| crystal | space group | system | theory | remark | valence band maximum below the vacuum level [eV] | expt. |
|---|---|---|---|---|---|---|
| Na<sub>2</sub>ClBr | R-3m | (11-20) slab, 11.9 Å slab | r2SCAN | - | 6.35 | - |
| CsI | - | (001) thin film, thickness ~8 Å, Rb replacing the outermost Cs atoms | PBE | - | 5.62 | - |
| CdCl2-type CdBr<sub>2</sub> | R-3m | 2D sheet, number of layers: 2 | r2SCAN+D3(BJ) | - | 7.58 | - |
| 2H-SiC | P63mc | (10-10) surface, 16.0 Å film, hydrogen-capped | HSE06 | - | 5.53 | - |
| ZrSeTe | R3m | sheet, 1 layer | PBE | doubtful | 5.46 | - |
| Mo2SSe3 | C2/m | sheet, 2 layers | LDA | - | 5.08 | - |
| Al<sub>2</sub>AsSb | P3m1 | (11-20) slab, 4.2 Å slab | HSE06@PBE | - | 5.82 | - |
| delafossite AgAlO<sub>2</sub> | R-3m | (11-20) slab, 7.3 Å slab | HSE06@PBE | - | 6.30 | - |
| Ge<sub>2</sub>BiSbTe<sub>5</sub> | Cm | (010) slab, 12.1 Å slab | PBEsol | - | 4.59 | - |
| GaTe | - | arsenic substituting for tellurium in a sheet, substituted fraction x = 1/18 | HSE06 | doubtful | 5.45 | - |
| AsSbSe<sub>2</sub>Te | R3m | 2D sheet, number of layers: 3 | HSE06@PBE | doubtful | 5.32 | - |
| GaAlAs<sub>2</sub> | P3m1 | (11-20) slab, 8.0 Å slab | PBEsol | - | 5.37 | - |
| InGaO<sub>3</sub> | R-3 | (0001) slab, 9.4 Å slab | PBEsol | - | 6.42 | - |
| zinc-blende AlSb | - | (110) slab, 6.6 Å slab | r2SCAN+D3(BJ) | - | 5.12 | ionisation energy 5.15 eV (single crystal, (110) face, photoelectric threshold) |
| CaF2 | Fm-3m | (110) surface, 9.4 Å film | LDA | - | 6.98 | CaF2 (Fm-3m): ionisation energy 11.96 eV (printed as work function, counted from valence band top) |
| GaAl<sub>3</sub>Sb<sub>4</sub> | R3m | (11-20) slab, 6.6 Å slab | LDA | - | 4.91 | - |
| HgZnSeTe | P3m1 | (11-20) surface, 6.4 Å film | LDA | - | 5.49 | - |
| SnSiO4 | Cmmm | (010) surface, 12.9 Å film | HSE06@PBE | - | 8.59 | - |
| InS | - | 2D sheet | r2SCAN | - | 6.62 | - |
| InAlPAs | P3m1 | (11-20) slab, 6.2 Å slab | HSE06@PBE | - | 5.72 | - |
| HfZrSe<sub>4</sub> | C2/m | 2D sheet, number of layers: 2 | PBE+D3(BJ) | - | 5.46 | - |
| ZnO | P42/mnm | (110) surface, 13.7 Å film | HSE06@PBE | - | 7.37 | ZnO (P63mc): ionisation energy 7.92 eV |
| zinc-blende HgTe | - | (110) slab, 11.5 Å slab | PBE | - | 4.72 | HgTe (F-43m): ionisation energy 5.5 eV (photoelectric threshold) |
| ZnSnN2 | Pca21 | (100) surface, 14.8 Å film | HSE06 | - | 5.49 | - |
| Bi<sub>2</sub>O<sub>2</sub>Se | I4/mmm | (101) slab, 7.5 Å slab | PBE | - | 4.75 | Bi2O2Se (I4/mmm): ionisation energy 5.1 eV (n-type, valence band level) |
| PbF<sub>2</sub> | P2<sub>1</sub>2<sub>1</sub>2<sub>1</sub> | (001) slab, 4.0 Å slab | HSEsol | - | 7.48 | - |
| SiGe2N4 | P21/m | (010) surface, 6.0 Å film | PBEsol | - | 6.25 | - |
| HfZrO4 | P21 | (001) surface, 10.5 Å film | PBEsol | - | 3.81 | - |
| WMoSe4 | Pmmn | sheet, 2 layers | r2SCAN+D3(BJ)-ATM | - | 5.28 | - |
| MgZnSe<sub>2</sub> | P3m1 | (11-20) slab, 8.3 Å slab | PBEsol | - | 6.07 | - |
| GeTiO<sub>3</sub> | R-3 | 2D sheet, layer count 1 | PBEsol | - | 5.72 | - |
| HfS<sub>3</sub> | - | 2D sheet | PBEsol | - | 5.87 | - |